DFT results

Within HSE06, a V_O–2H complex near the a-Al$_2$O$_3$/bixbyite In$_2$O$_3$(001) interface (in bixbyite In$_2$O$_3$, 0.0 Å from interface 1) (remark: one site in one model; one charge is only metastable; this method missed its lab check) is found to have a thermodynamic charge transition level ε(+2/0) above the valence-band maximum of bixbyite In$_2$O$_3$ of 3.09 eV.
the reaction Al(N(CH3)2)(iPr-amd)* → Al(iPr-amd)* + N(CH3)2* on Al/Co-terminated CoAl(110) (iPr-amd: N,N'-diisopropylacetamidinate) was studied in RPBE//rev-vdW-DF2 (remark: this method puts whole depositions too far uphill), where its Δ$_r$E for separately adsorbed species equals 0.12 eV.
Within RPBE//rev-vdW-DF2, atomic Cl adsorbed on Al-terminated θ-CuAl2(001) precovered with 4.1 CH3 per nm² (surface cell area 1.46 nm²) (remark: the same calculation in rev-vdW-DF2 missed its lab check on clean surfaces; the surface itself rearranges) is found to have an adsorption energy (negative values indicate binding) of -3.55 eV and a shift in adsorption energy vs. the clean surface (positive if weaker) of 0.03 eV.
Within r2SCAN, F_O in a-InGaZnO$_4$ (cooling rate 270 K/ps) (charge -1, as a fluoride ion, with two electrons trapped near it, with F bonded to Zn at 2.00 Å, Zn at 2.17 Å) (remark: a learned potential made the glass) is found to have a harmonic wavenumber of the highest localised defect vibration (host immobilised) of 310 1/cm and a net Bader charge of that fluorine atom of -0.82 e.
Within ωB97M-V//ωB97X-D3(BJ), the gas-phase dissociative electron attachment e⁻ + PtF2 → PtF + F⁻ (remark: not checked against measurements) is found to have a 0 K thermochemical threshold energy of 1.03 eV.
The reaction F(g) → F(surface) on bare Al(111) following fluorine adsorption, 29.0 × 10¹⁴ cm⁻² F added (0.83 nm² surface cell) was studied in RPBE//r²SCAN+rVV10 (remark: r2SCAN+rVV10 missed its lab check; a rebuilt layer, which a real surface needn't reach), where its mean reaction energy between zero coverage and this coverage equals -5.32 eV.
An ordered alloy with Ga on 1 of 16 Si sites in elemental silicon [#227] (electrically neutral F$\bar{4}$3m cell of Si$_{15}$Ga, shear loading along [11$\bar{2}$] on (111), fully relaxed apart from the imposed shear) was studied in r2SCAN, where its relative volume change at 42% shear strain equals -6.4 % and its relative volume change at 45.5% shear strain equals -7.5 %.
Sr$_4$Ti$_3$O$_{10}$ in the Ruddlesden-Popper structure with 4 substitutional Ca on the Sr sublattice per 2-formula-unit cell (lowest arrangement found, stress-free, space group Aea2, the ideal Ruddlesden-Popper cell's axes a ≤ b) was studied in LDA (remark: not checked against measurements; the Ruddlesden-Popper cell can't hold tilts that may lower it), where its lattice constant a equals 3.847 angstrom, its unit cell parameter b equals 3.847 angstrom, its c equals 26.734 angstrom, its volume per f.u. equals 197.80 Å3, its mean bridging-anion bond angle between neighbouring octahedra equals 166.8 ° and its largest deviation of α, β or γ from 90° equals 0.4 °.
interstitial-type O defect near the boundary of non-crystalline HfO$_2$ on non-crystalline InGaZnO$_4$ (charge-dependent bonding (+2: 3 Hf + 1 O, -2: 3 Hf), 3.9 Å within a-HfO$_2$ from interface 1) was studied in HSE06 (remark: one site in one model; this method missed its lab check), where its isotropic 17O hyperfine parameter at the most spin-polarized atom in charge state -1 equals -65.6 MHz.
Within RPBE//rev-vdW-DF2, CHCHCH adsorbed on Al/Ir-terminated IrAl(110) (remark: the same calculation in rev-vdW-DF2 missed its lab check) is found to have a formation energy ΔE$_f$ with respect to gaseous CH$_4$ and H$_2$ of 3.89 eV.
Within B2GP-PLYP-D3(BJ)//ωB97X-D3(BJ), the Cl-loss channel forming TiH$_3$⁻ in DEA to gaseous TiH$_3$Cl (remark: not checked against measurements) is found to have a 0 K thermochemical threshold energy of 3.41 eV.
An O atom (bonded to 4 Ga at 1.91 to 2.24 Å) in amorphous Ga$_2$O$_3$ (pristine, quenched model 4) was studied in r²SCAN with semicore states (remark: such values missed their lab check; a learned potential made the glass), where its ¹⁷O quadrupolar coupling constant C_Q equals 1.15 MHz.